{"formula": "tetragonal Sr2Pt3CuSn4", "sg": "P-4m2", "xc": "r2SCAN", "mass density [g/cc]": 9.39}
{"formula": "tetragonal Sc2Pd9Te", "sg": "P4/mmm", "xc": "r2SCAN", "average QTAIM atomic volume of Sc [Å^3]": 9.9, "average QTAIM atomic volume of Pd [Å^3]": 17.0, "average QTAIM atomic volume of Te [Å^3]": 19.0}
{"formula": "triclinic BaZnSn2F8", "sg": "P-1", "xc": "r2SCAN+rVV10", "stiffness matrix element C44 [GPa]": 15.0, "stiffness matrix element C55 [GPa]": 9.6, "stiffness matrix element C66 [GPa]": 19.4, "stiffness matrix element C14 [GPa]": 1.2, "stiffness matrix element C15 [GPa]": -11.9, "stiffness matrix element C16 [GPa]": 1.3}
{"formula": "triclinic Co3Ge2Si", "sg": "P1", "xc": "r2SCAN", "average Co Bader charge [e]": -0.22, "average Ge Bader charge [e]": 0.14, "average Si Bader charge [e]": 0.39}
{"formula": "orthorhombic YCo2RhSi2", "sg": "Imma", "xc": "r2SCAN", "ratio of absorption cross-section to particle volume for a small sphere suspended in water at wavelengths of 400 to 700 nm [μm²/μm³]": 16, "ratio of absorption cross-section to particle volume for a small sphere suspended in water at wavelengths of 700 to 1350 nm [μm²/μm³]": 4.6}
{"formula": "4H-germanium", "xc": "r2SCAN", "electron effective mass [m_0]": 0.12, "measured": "Ge (Fd-3m): electron mass 0.082 m_e (light electrons (smaller of two masses))"}
{"formula": "orthorhombic Ca3VN3", "sg": "Cmcm", "xc": "r2SCAN", "3d-projected electron count per V site in the occupied bands": 3.5, "vanadium 3d band centre (filled states only, valence band top at zero) [eV]": -2.33, "2p-projected electron count per N site in the occupied bands": 4.5, "nitrogen 2p band centre (filled states only, valence band top at zero) [eV]": -2.67}
{"formula": "monoclinic La4SnAs2S", "sg": "P2/m", "xc": "r2SCAN+rVV10", "average La Bader charge [e]": 1.61, "average Sn Bader charge [e]": -1.60, "average As Bader charge [e]": -1.70, "average S Bader charge [e]": -1.44}